DFT results

We ran optB88-vdW//r²SCAN+rVV10 on the reaction O-H* + MoCl5 → O-MoCl4* + HCl at a full inhibitor layer of phenylphosphonic acid (bound by PhPO3H2 + OH* → PC6H6O3* + H2O; 3.4 per nm²) on a-SiO2 with a surface OH coverage of 4.1 per nm² (1.45 nm² cell) (remark: not checked against measurements; from a constrained structure, not a true saddle; one patch of a glass that a learned potential made; the slab has a lower form) and found that its E_TS − E(separated reactants) is 3.64 eV, its barrier height measured from the adsorbed state is 4.44 eV and its TS energy on the inhibited surface relative to that on the uninhibited surface, each at its best site is 4.26 eV.
When the reaction [C5HF6O2]* + HfCl4 → Cl* + [C5HF6O2]HfCl3* at a full inhibitor layer of hexafluoroacetylacetone (enol) (bound by Hhfac → C5HO2F6* + ½ H2; 2.5 per nm²) on clean (0001) surface of ruthenium (1.57 nm² cell) is calculated with rev-vdW-DF2//r²SCAN+rVV10 (remark: not checked against measurements; from a constrained structure, not a true saddle; the top may be a constrained point on the way into the layer), the E_TS − E(separated reactants) is 0.57 eV.
When the reaction O-H* + MoCl5 → O-MoCl4* + HCl at a full inhibitor layer of (dimethylamino)trimethylsilane (bound by SiMe3(NMe2) + H* → SiC3H9* + C2H7N; 2.0 per nm²) on β-Si3N4(0001) with surface group densities of 6.0 nm⁻² (OH) and 6.0 nm⁻² (NH) (1.50 nm² cell) is calculated with rev-vdW-DF2//r²SCAN+rVV10 (remark: not checked against measurements; from a constrained structure, not a true saddle; the slab has a lower form), the E_TS − E(separated reactants) is 1.67 eV, the barrier height measured from the adsorbed state is 2.04 eV and the TS energy on the inhibited surface relative to that on the uninhibited surface, each at its best site is 1.46 eV.